First-principles data

crystal & symmetry & case & theory & remark & substitution energy [eV] \\
\hline
Re2S3Se & Pm & P_Se center, 1 in 4 & PET-MAD-S 1.6 (machine-learned potential) & doubtful: it includes the strain energy of another functional's geometry & 0.07 \\